cubic RuSi [Pm3̄m], unsupported (100) film with a thickness of 1.9 nm, made, 13 atomic layers, both faces Si-terminated, 300 K, current along [010], by projection on atomic spheres
functional: DFT (r2SCAN)
share of the ballistic conductance (layer 1 from the top, Si): 11.3 %
share of the ballistic conductance (layer 2 from the top, Ru): 17.5 %
share of the ballistic conductance (layer 3 from the top, Si): 2.7 %
share of the ballistic conductance (layer 4 from the top, Ru): 8.6 %
share of the ballistic conductance (layer 5 from the top, Si): 3.1 %
share of the ballistic conductance (layer 6 from the top, Ru): 5.7 %

gaseous AlOCl⁺, doublet, cation of: chlorooxoaluminium
functional: ωB97X-D3(BJ)
zero-point energy: 0.113 eV

InGaZnO₄ in a low-density amorphous state at 4.75 g/cm³, In atom (bonded to 5 O; 3.13 Å from the defect) at interstitial H (charge -1; as a hydroxyl; nearest metals Ga at 2.3 Å, In at 2.6 Å, Zn at 3.0 Å, Ga at 3.1 Å and In at 3.1 Å)
functional: LAK on r2SCAN geometries
remark: such values missed their lab check, which had only other elements; a learned potential made the glass; metals trap two of the electrons, and in HSE06 such forms are almost never as stable as charge +1
quadrupole coupling C_Q of ¹¹⁵In: 203 MHz

the aqueous equilibrium [Ge(C2H4NO2)(OH)4]⁻ + H2O ⇌ [Ge(C2H4NO2)(OH)5]²⁻ + H⁺, ligand, in any protonation state: glycinate
functional: r2SCAN-D4/SMD//B3LYP-D4 with 12 explicit outer waters
remark: the same calculation in ωB97M-V/SMD missed its lab check; the method's mean absolute error on like measurements is 2.6 log units
pKa at 25 °C: 13.9